When Cd3Se2Te (No. 157) is calculated with GLLB-SC, the calculated band gap Eg is 1.11 eV.
When KS3 (No. 5) is calculated with PBEsol, the calculated band gap Eg is 1.68 eV.
When O (Cmcm) (started as P-1) is calculated with optB88-vdW, the calculated band gap Eg is 0.98 eV.
When HfSn2PtS8 (No. 156) ((0001) plane strained biaxially by +3.6%) is calculated with B1WC, the calculated band gap Eg is 1.46 eV.